With a learned potential, on a structure that the potential relaxed and DFT didn't, we obtain for LaMnAlO4 (space group P4/nmm) a volume of the MLFF-optimized structure without DFT optimization of 11.86 Å^3/atom, a MLIP formation energy (MLIP-relaxed structure, no DFT relaxation) of -3.138 eV per atom and a machine-learned force field energy above the hull of competing phases (MLFF-optimised geometry, not optimised by DFT) of 130 meV atom⁻¹.
Calculations on MgBe2O3 (space group P61) with r2SCAN yield a formation enthalpy of -2.88 eV per atom.
Calculations on ScPdAs (space group Pnma) with r2SCAN+rVV10 yield a formation enthalpy of -1.23 eV per atom.
Calculations on the (0001) surface of Ra2Ba4Au3Sb3 (space group P-3m1) with r2SCAN+rVV10 yield a surface formation energy of 0.55 J/m^2.
With r2SCAN+rVV10, we obtain for Y4As2Se3 (space group Cmcm) a total magnetic moment per atom of 0.00 μB/atom.
With r2SCAN+U+rVV10, we obtain for V2MoO7 (space group P-1) a crystallographic density Dx of 4.88 g/cc and an energy relative to competing phases of 21 meV atom⁻¹.
With G₀W₀@r2SCAN, we obtain for GaGeO3 (space group P-31m) a theoretical Eg,dir − Eg (G0W0, no excitonic effects) of 0.07 eV.
With HSE06+D3, we obtain for Cr2Sn2S5 (space group Pnma) a theoretical minimum direct band gap of 1.77 eV and a crystallographic density Dx of 4.55 g/cc.
Calculations on CuPdTe3 (space group R-3m) with r2SCAN+rVV10 yield a formation enthalpy of -0.23 eV per atom.
Calculations on Zr4MnBi2 (space group I4/mcm) with r2SCAN yield a crystallographic density Dx of 8.32 g/cc, an energy relative to competing phases of -31 meV atom⁻¹, an E_coh of 4.77 eV per atom and a DOS at EF of 0.41 per eV per atom.
Calculations on Ta3Mo2C3 (space group I4/mmm) (no spin) with r2SCAN yield a volume of 12.4 Å^3/atom.
With diffusion Monte Carlo on cohesion (with LDA's fixed nodes, against r2SCAN), we obtain for zinc-blende BeSe (space group F-43m) a DMC correction to the cohesive energy of -0.14 eV per atom.
With r2SCAN+rVV10, we obtain for MgGe2Se5 (space group C2221) a volume of 25.1 Å^3/atom.
Calculations on the MnTh2N4 (103) surface (space group I4/mmm) with PBEsol yield a surface formation energy of 1.68 J/m^2.
With r2SCAN, we obtain for Y3N (space group P-3m1) a formation enthalpy of -0.96 eV per atom.
Calculations on GeSbSe (space group P-3m1) with r2SCAN+rVV10 yield a B0 of 26 GPa.
Calculations on LiAlMo4O8 (space group P63mc) with r2SCAN+U yield a total magnetic moment per atom of 0.00 μB/atom.
With r2SCAN, we obtain for Y4B (space group P2/m) a crystallographic density Dx of 4.42 g/cc, an energy relative to competing phases of 21 meV atom⁻¹, an E_coh of 4.70 eV per atom and a DOS at EF of 0.75 per eV per atom.
Calculations on ScInN2 (space group P4/mmm) with r2SCAN yield a crystallographic density Dx of 6.47 g/cc and an E_coh of 4.99 eV per atom.
With r2SCAN+U, we obtain for CuGeO3 (space group Cc) (remark: the magnetic order is undecided) a maximum local moment m_max of 0.72 μB, a Js of 0.25 T and an E(lowest non-FM order) − E(FM) of 0.0 meV per magnetic atom.
With HSE06, we obtain for MgB4O7 (space group Cmcm) a theoretical energy band gap of 8.99 eV.
Calculations on the MnFe (102) surface (space group Pnma) (non-spin-polarized) with PBEsol yield a surface formation energy of 3.56 J/m^2.
With r2SCAN, we obtain for Ti4GaB7 (space group Cmcm) a crystallographic density Dx of 4.91 g/cc, an energy relative to competing phases of 66 meV atom⁻¹, an E_coh of 6.38 eV per atom and a DOS at EF of 0.16 per eV per atom.
Calculations on the Ni2TiO4 (310) surface (space group Fd-3m) with r2SCAN+U yield a surface formation energy of 1.85 J/m^2.
With r2SCAN+rVV10, we obtain for OsSb2O7 (space group Cmmm) a total magnetic moment per atom of 0.00 μB/atom.
Calculations on Cu2Co2O3 (space group Amm2) with r2SCAN+U yield a volume of 12.4 Å^3/atom.
With r2SCAN, we obtain for FeCoAs (space group P-62m) a total magnetic moment per atom of 0.00 μB/atom.
With r2SCAN+rVV10, we obtain for CdMn4Se5 (space group Cmcm) a crystallographic density Dx of 5.95 g/cc, an energy relative to competing phases of 33 meV atom⁻¹ and an E_coh of 3.72 eV per atom.
With HSE06, with r2SCAN's spin-orbit correction, we obtain for MgZn2Se3 (space group Cc) a theoretical absorber band gap in the cell of 2.67 eV.
Calculations on zinc blende MnN (j: 0.38, double counting: fixed, bands: pbesol, kelvin: 600) with PBEsol+DMFT at 600 K with J = 0.38 eV and a fixed double counting, paramagnetic yield a theoretical paramagnetic-phase band gap from dynamical mean-field theory of 0.0 eV, a largest long-lived local moment of the paramagnet along a single axis from dynamical mean-field theory of 0.17 μB and a largest DMFT instantaneous local moment m_inst along the spin quantisation axis of 1.71 μB.
Calculations on the CuZn (111) surface (space group P213) with r2SCAN yield a surface formation energy of 1.34 J/m^2.
Calculations on Y2TaS5 (space group R-3m) with r2SCAN+rVV10 yield a formation enthalpy of -1.74 eV per atom.